Q: What does r²SCAN ΔSCF on r²SCAN+rVV10 geometries give for a surface Ru atom (bonded to 9 Ru, and to I of the adsorbate; level with the adsorbate-free surface's top heavy atom; one of 5 alike) beside reacted SiH2I2 (split into Si (on Ru), 2 × H (on Ru) and 2 × I (on Ru)) on clean Ru(0001) surface (θ = 0.99 nm⁻²) (remark: its lab check passed, but had no case like this; other products may be lower)?
A: The core-level Ru 3d5/2 binding energy (from the Fermi level, calibrated to one measured line) is 279.68 eV, the core-level Ru 3d5/2 binding-energy shift (relative to the substrate's own line) is -0.31 eV, the initial-state part of the Ru 3d5/2 shift (relative to the substrate's own line) is -0.27 eV and the final-state (screening) part of the Ru 3d5/2 shift (relative to the substrate's own line) is -0.04 eV.